Computed values

With rev-vdW-DF2, we obtain for 2H-NbS2 a cell volume per atom of 19.3 Å^3/atom.

Calculations on a two-dimensional (2D) nanosheet of ordered InTe0.25Se0.25S0.5 in Pm, No. 6 (1L nanosheet) with HSE06@PBE (remark: doubtful) yield an electron affinity of 3.96 eV.

Calculations on ordered Mg0.6Zn0.4O in R-3m, No. 166 with GGA-PBE yield a unit-cell parameter a of 3.030 Å and a lattice constant c of 37.10 Å.

With GGA-PBEsol, we obtain for Sc3YGaN5 in Cmcm a cell volume per atom of 11.6 Å^3/atom.

With GGA-PBEsol, we obtain for the B2 BeCo(110) surface (slab thickness = 10.9 Å) a mean nearest-neighbour distance of 2.205 Å, a slab thickness between the outermost nuclei of 9.116 Å and a minimum atomic pair distance r_min of 2.190 Å.

Calculations on the (010) surface of TiGeSi in Fdd2 (4.3 Å film) with PET-OMAD-S (machine-learned potential) yield a surface energy σ of 1.70 J m-2.

Calculations on the (0001) surface of beta-Si3N4 in P63/m (4.4 Å film) with GGA-PBEsol yield an electron affinity of 4.62 eV. Experimentally, Si3N4 (amorphous) has an electron affinity of 2 eV.

Calculations on the (11-20) surface of YAlO3 in R-3c (8.0 Å film) with r²SCAN yield an IP of 6.71 eV.

With r2SCAN+rVV10, we obtain for Si substituting for B in a sheet of BN (1 in 16) a total spin moment per cell of 1 μ_B and a largest atomic spin magnetic moment of 0.251 μ_B.

Calculations on a two-dimensional (2D) nanosheet of ordered Bi2S0.5Se2.5 in C2/m, No. 12 (2-layer slab) with LDA yield an IP of 5.83 eV.

Calculations on Al6PAs5 in Pm, No. 6 with SCAN (remark: doubtful: it includes the strain energy of another functional's geometry) yield a formation energy per atom of -0.63 eV atom⁻¹.

With LDA, we obtain for the (0001) surface of MoSn2 in P6222 (4.9 Å film) a mean nearest-neighbour distance of 2.730 Å, a slab thickness between the outermost nuclei of 2.918 Å and a minimum atomic pair distance r_min of 2.730 Å.

Calculations on the Mo_Nb defect (site 2 of 3) in tantalum niobium carbide TaNb3C3 in R3m, No. 160 (ε_biaxial = +1.5%, strain plane (0001) in the ordered-cell basis, doping level 1/12) with GGA-PBE yield a density of states within about 0.4 eV of the Fermi energy of 0.384 states/eV per atom.

With LDA, we obtain for the (010) surface of Ga2AlP3 in Imm2 (17.5 Å film) an IP of 5.61 eV.

With GGA-PBE, we obtain for Pt3ZnS4O2 in Amm2 a mean bond length at the S site for 3-fold coordination of 2.341 Å.

With GGA-PBEsol, we obtain for the (001) surface of tantalum niobium germanide Ta2NbGe6 in C222, No. 21 (slab thickness = 6.8 Å) a mean nearest-neighbour distance of 2.647 Å, a slab thickness between the outermost nuclei of 4.802 Å and a minimum atomic pair distance r_min of 2.574 Å.